According to PBEsol, the monoclinic InScO3(100) surface (No. 12) (5.8 Å thick film) has an E_vac − E_CBM of 4.01 eV.

At the SevenNet-l3i5 (machine-learned potential) level, cubic AuAg3Mg4 (No. 229) shows a bulk modulus B0 of 66 GPa.

According to PBE, monoclinic InScLa2O6 (No. 14) has an electron effective mass m* of 0.60 m₀.

According to TPSS, the monoclinic SnHfO4(001) surface (No. 11) (13.6 Å thick film) has an E_vac − E_CBM of 4.23 eV.

According to revPBE, neutral interstitial H in cubic WO3 (32-atom supercell, O-rich conditions) (remark: doubtful: it includes the strain energy of another functional's geometry) has a formation energy E_f of 2.47 eV.

At the PBE level, a neutral vacancy on the Ni sublattice in a sheet of Ga2NiS4 (28-site supercell, all Δμ = 0 relative to the elemental phases) shows a formation energy E_f of 1.20 eV.

According to PBE, a neutral vacancy on the N sublattice in willemite-II Si3N4 (calculated in a cell of 28 atoms) has a cell spin magnetic moment of 1 Bohr magnetons and a maximum local spin moment of 0.047 Bohr magnetons.

According to PBE, the orthorhombic AlYGe(010) surface (No. 63) (5.2 Å thick film) has a work function of 2.90 eV.

At the r²SCAN level, the (11-20) surface of CdZnSe2 (R3m) (16.8 Å film) (remark: doubtful: it includes the strain energy of another functional's geometry) shows an E_surf of 0.33 J m-2.

At the vdW-DF-C09 level, W2MoSi6 (C222) (remark: doubtful: it includes the strain energy of another functional's geometry) shows a heat of formation of -0.38 eV/atom.

According to LDA, the orthorhombic NiCoB2(100) surface (No. 31) (7.4 Å thick film) has a total DOS at the Fermi energy of 0.702 states/eV per atom.

According to PBE+D3(BJ), orthorhombic VMo3S8 (No. 25) has a mean density of states in a window of roughly ±0.4 eV centred on EF of 0.243 states/eV per atom.